formula & space group & case & functional & remark & result \\
\hline
Ga-Zn-O in the amorphous phase (Ga:Zn at. ratio 1:5) & - & Zn atom (bonded to 4 O; 3.73 Å from the defect) at an O vacancy (charge 0; the missing O was bonded to 4 Zn; nearest metals Zn at 1.5 Å, Zn at 1.6 Å, Zn at 2.3 Å, Zn at 2.4 Å and Zn at 3.6 Å) & HSE06 on r²SCAN geometries & such values missed their lab check; a learned potential made the glass & quadrupole coupling C_Q of ⁶⁷Zn 16.7 MHz \\
Ce-substituted Pca2₁ ZrO2, 6.25% of cation sites & - & (111)-oriented film at +3% biaxial strain, single Zr30Ce2O64 special quasirandom structure & r²SCAN+rVV10 & not checked against measurements & calculated band gap (counting any defect levels) 2.31 eV \\
Σ3 asymmetric tilt GB in fcc Al, (44-5) plane of one grain facing (-2-27) of the other, tilt axis [1-10] & - & - & r2SCAN meta-GGA & not checked against measurements & work of separation to the crystal's plain, relaxed faces 1.58 J/m²; work of cleaving the perfect crystal on the boundary's planes 2.09 J/m² \\
dissociation of adsorbed SiO into O* and Si* on Mo(110) at an O precoverage of 10.7 nm⁻² & - & cell cross-section 1.12 nm^2 & RPBE//rev-vdW-DF2 & the layer has a lower arrangement that the search missed; the saddle has no imaginary mode on a rigid slab; the layer rearranges into a higher form than its reference, and a lower one may exist; any barrier to entering the layer is left out & energy of the transition state relative to the gas-phase reactant -1.15 eV \\
AlN:Ca,Ge (8.33 and 8.33 cat%, respectively), layered hexagonal structure with the layers fixed flat & - & unstressed, disorder represented by a single Al40Ca4Ge4N48 quasirandom cell & DFT-LDA & not checked against measurements & energy relative to the wurtzite phase 205.9 meV per formula unit \\
1T-HfS2 & P-3m1 & C on S's site & DD-RSH-CAM & - & distance from the C atom to its nearest neighbour, S (charge +2) 1.85 Å; displacement of the C atom from the lattice site (charge +2) 2.14 Å; distance from the C atom to its nearest neighbour, S (charge +1) 1.81 Å; displacement of the C atom from the lattice site (charge +1) 1.49 Å; distance from the C atom to its nearest neighbour, S (charge 0) 1.89 Å; displacement of the C atom from the lattice site (charge 0) 1.38 Å \\
gaseous Mo(CO)4(SMe2) & - & name: tetracarbonyl(dimethyl sulfide)molybdenum & ωB97M-V//ωB97X-D3(BJ) & not checked against measurements & vertical ionization energy 7.35 eV; vertical electron affinity 0.96 eV; adiabatic electron affinity 1.12 eV; anion vertical detachment energy 1.42 eV \\
a-InGaZnO4 & - & O atom (bonded to 2 In and 1 Zn; 3.02 Å from the defect) at an O vacancy holding one H (charge -1; as H on metal; the missing O was bonded to 2 In and 2 Zn; nearest metals In at 2.0 Å, Zn at 2.0 Å, In at 2.5 Å, Zn at 2.8 Å and Ga at 3.6 Å) & HSE06 on r²SCAN geometries & such values missed their lab check; a learned potential made the glass; it may ionize in a larger cell; metals trap two of the electrons, and in HSE06 such forms are almost never as stable as charge +1 & quadrupole coupling C_Q of ¹⁷O 4.15 MHz \\
H loss from adsorbed CCHCHCHC to give CCHCHCC* and H* on the Al/Ni termination of NiAl(110) after preadsorption of 8.5 O atoms nm⁻² & - & cell cross-section 0.94 nm^2 & RPBE//rev-vdW-DF2 & the surface itself rearranges; the layer rearranges into a higher form than its reference, and a lower one may exist & energy of the transition state less that on the clean surface, both relative to the gas 1.12 eV \\
HCHO on the silicon-terminated (021) surface of C49-phase TiSi2 (lattice parameters a < c < b) & - & - & detailed balance with unit sticking on r²SCAN+rVV10//rev-vdW-DF2 & the same calculation in rev-vdW-DF2 missed its lab check on binding energies; the surface itself rearranges & log10 of the desorption rate constant in s⁻¹ (200 °C) -4.0; log10 of the desorption rate constant in s⁻¹ (300 °C) -0.2; log10 of the desorption rate constant in s⁻¹ (400 °C) 2.3 \\
monoclinic hafnia & P21/c & C_i, spin-polarized, total moment 1 μB at charge state +1 and 0 μB at charge state 0 & DD-r²SCAN + one-dimensional multiphonon theory with HSE06 coupling & near or past the s-wave limit, so it only shows fast capture; such values missed their lab check badly, and real capture can be far faster & direct multiphonon capture cross-section at 300 K (electron capture at charge +1) 3.3e-15 cm² \\
3C-SiC & F-43m & vacancy of Si, net spin 1 μB at charge +1 and 0 μB at charge 0 & DD-r²SCAN & the same atoms are lower as another defect; may be a broken-symmetry spin state; the spin is unsure; from an extrapolated curve; such values missed their lab check & relaxation energy (charge +1, from the geometry of charge 0) 0.17 eV; Huang Rhys factor (charge +1, from the geometry of charge 0) 2.4 \\
electron-induced loss of a singly charged oxygen cation from gas-phase BOF leaving neutral BF and 2 free electrons & - & - & r²SCAN-D4//ωB97X-D3(BJ) & not checked against measurements & thermochemical threshold energy at 0 K 21.30 eV \\
substitutional Cl on the O site in amorphous In-Ga-O (In:Ga = 1:2) & - & O site, pre-defect bonds 1.94/1.97 Å to Ga and 2.19 Å to In, E_F = E_C, vs. ½Cl2 and ½O2 & HSE06 hybrid DFT & a learned potential made the glass; not checked against measurements; one site in one model & formation energy (charge +1) 1.33 eV \\
electron-induced loss of a singly charged chlorine cation from gas-phase RhFCl2 leaving neutral RhFCl and 2 free electrons & - & - & CCSD(T)//ωB97X-D3(BJ) & not checked against measurements & thermochemical threshold energy at 0 K 14.93 eV \\
amorphous Al2O3 with 7.2 OH per nm² & - & surface O atom (bonded to 3 Al; accepting an H bond from O; 2.9 Å below the adsorbate-free surface's top heavy atom) beside reacted MeSO3H (split into CH3O3S (on Al) and H (on O)), coverage 0.90 per nm² & r²SCAN+rVV10 & one small patch, and a learned potential made the glass; the surface is metastable, as it has a lower form; other products may be lower & shortest bond length O-Al 1.81 Å; longest bond length O-Al 1.90 Å; hydrogen-bond length from H to its acceptor (accepted from O) 1.58 Å \\
Σ29 (520)[001] symmetric tilt grain boundary in fluorite CoSi2 & - & - & r2SCAN meta-GGA & not checked against measurements; may include another fault beside the boundary; a lower structure may exist & work of separation 3.12 J/m² \\
aqueous cleavage of the Si-H bond of Si(SiH3)3-H (a cluster model of silicon) by HO2⁻ (keeping its O-O bond) & - & 3 extra explicit H2O, [etchant] = 1 M, associative pathway & r²SCAN-D4/SMD//B3LYP-D4 & this method missed its lab check & Gibbs energy of the reactant complex relative to the separated reactants (25 °C) 24.0 kJ/mol; Gibbs energy of the first transition state relative to the separated reactants (Si-O forms, 25 °C) 35.9 kJ/mol; Gibbs energy of the intermediate relative to the separated reactants (adduct, 25 °C) 24.4 kJ/mol; Gibbs energy of the second transition state relative to the separated reactants (Si-H breaks and H transfer, 25 °C) 62.2 kJ/mol; Gibbs energy of the product complex relative to the separated reactants (25 °C) -28.4 kJ/mol \\
the gas-phase dissociative ionization e⁻ + MoCpH(CO)2 → MoCp(CO)2⁺ + H + 2 e⁻ & - & - & r²SCAN-D4//ωB97X-D3(BJ) & not checked against measurements; a ground state's spin is unsure & thermochemical threshold energy at 0 K 9.69 eV \\
gaseous Hf(NMe2)2(OH)⁺ & - & cation of: bis(dimethylamido)(hydroxo)hafnium & ωB97M-V//ωB97X-D3(BJ) & - & ground-state spin multiplicity 1 \\
Ta(NH)I* → TaI* + NH* on the N-terminated ε-TaN(10-11) surface & - & - & rev-vdW-DF2 & this method puts whole depositions too far uphill & reaction energy (each species adsorbed separately) 0.31 eV \\
sphalerite-structure GaN:B (2.08 at.% of cations) & - & unstressed, disorder represented by a single Ga47BN48 quasirandom cell & HSE06 on r²SCAN+rVV10 geometries & this method missed its lab check & calculated band gap (counting any defect levels) 3.13 eV \\
cyclo[C(CH2CH3)(SiCl2)CHCHCHCH] adsorbed on Ru/Si-terminated CsCl-type RuSi(110) & - & - & rev-vdW-DF2 & - & longest Si-Cl bond length within the adsorbate 2.21 Å \\
rutile tin dioxide & - & H_i, defect charge +1, concentration 1e20 cm⁻³, carrier-phonon scattering not included & HSE06 (partly with r²SCAN force constants) + T-matrix and Boltzmann transport & the same calculation in r2SCAN missed its lab check on dopants that give free carriers; the defect's scattering is probably a little low & mean phonon-defect scattering rate (1.5 THz) 0.25 ns⁻¹; mean phonon-defect scattering rate (2 THz) 1.0 ns⁻¹; mean phonon-defect scattering rate (3 THz) 11 ns⁻¹; mean phonon-defect scattering rate (4 THz) 21 ns⁻¹; mean phonon-defect scattering rate (6 THz) 29 ns⁻¹; mean phonon-defect scattering rate (8 THz) 42 ns⁻¹ \\
diniobium nitride & P-31m & Ru_Nb & r2SCAN meta-GGA & - & Bader charge of Ru -0.26 e; magnetic moment of Ru 0.0 μB; relaxation volume -2.9 Å³; shortest Ru-N distance 2.08 Å \\
As–Br pair (neutral atoms, isolated) & - & lowest-energy spin-unrestricted solution found & scalar-relativistic r²SCAN & - & net number of unpaired spins (0.6 Å apart) 4; net number of unpaired spins (0.7 Å apart) 2; net number of unpaired spins (0.8 Å apart) 2; net number of unpaired spins (0.9 Å apart) 2; net number of unpaired spins (1 Å apart) 2; net number of unpaired spins (1.1 Å apart) 2 \\
interstitial H in amorphous Ga-Zn-O with an Ga/Zn atomic ratio of 5/1 & - & charge: -1, H–Zn bond: 1.68 Å, H–Ga bond: 1.73 Å, nearest O to H: 2.53 Å & r2SCAN meta-GGA & a learned potential made the glass; this method's wavenumbers just missed their lab check & highest harmonic wavenumber of H 1465 cm-1; Bader charge of H -0.46 e \\
amorphous In-Ga-Zn oxide (In:Ga:Zn = 1:1:4) & - & H atom (neighbours Zn at 1.80 Å (which has 3 O), Zn at 1.87 Å (4 O); nearest O at 2.13 and 2.31 Å) with the most spin in its sphere at an O vacancy holding two H (charge +1; as two H on metals; the missing O was bonded to 2 In and 2 Zn; nearest metals Zn at 2.0 Å, In at 2.0 Å, Zn at 2.2 Å, In at 2.9 Å and Ga at 3.0 Å) & LAK on r²SCAN geometries & a learned potential made the glass; the structure isn't a minimum in HSE06; this form is never the stable one in HSE06 & isotropic ¹H hyperfine coupling 720 MHz; principal ¹H hyperfine value (smallest in size) 717 MHz; principal ¹H hyperfine value (middle in size) 721 MHz; principal ¹H hyperfine value (largest in size) 723 MHz \\
clean (0001) facet of Ru & - & CF3COOH adsorbed, cell footprint 1.01 nm², gas pressure set to 10 Pa & transition-state theory on optB88-vdW//r²SCAN+rVV10 & not checked against measurements & log10 of the equilibrium fractional coverage by the intact molecule, ignoring reactions (250 °C) -3.6 \\
Ni–La pair (neutral atoms, isolated) & - & lowest-energy electronic solution found, head-on encounter, energy as E_CM & scalar-relativistic r²SCAN & not checked against measurements & distance of closest approach (at 300 eV) 0.857 Å; distance of closest approach (at 1000 eV) 0.634 Å; distance of closest approach (at 3000 eV) 0.4553 Å \\
amorphous SiO2 with 4.1 OH per nm² & - & etch step (*O)2SiF2 + HCOOH(g) → (*O)SiF2(OCHO) + *OH (HCOOH breaking the Si-O back bond; once the site has reacted with 1 HF), at the Si that starts bonded to F at 1.57, F at 1.58, O at 1.60 and O at 1.61 Å, whose 1.61 Å bond breaks, 1.45 nm² cell & r²SCAN+rVV10 & not checked against measurements; one patch of a glass that a learned potential made; one site of one small amorphous model; the surface is metastable, as it has a lower form & adsorption energy before reaction (negative if bound) -0.70 eV; reaction energy (from the separated reactants to the product) 0.08 eV; reaction energy (from the separated reactants to the product, at the best site found) -0.34 eV \\
gaseous MoCp(CO)3 & - & name: tricarbonyl(cyclopentadienyl)molybdenum & r²SCAN-D4//ωB97X-D3(BJ) & not checked against measurements & vertical electron affinity 2.18 eV; adiabatic electron affinity 2.60 eV; anion vertical detachment energy 2.87 eV \\